crystal	space group	theory	highest longitudinal-optic (LO) polar mode frequency [cm^-1]
IrO$_{6}$Y$_{2}$	P4$_{2}$/mnm, no. 136	r²SCAN and HSE06	747
PrBi2O4I	P4/mmm	DFT-r2SCAN	509
Al$_{2}$InP$_{3}$	Cc, no. 9	DFT-r2SCAN	478
CsMnP	P4/nmm, no. 129	r²SCAN+rVV10 and HSE06	318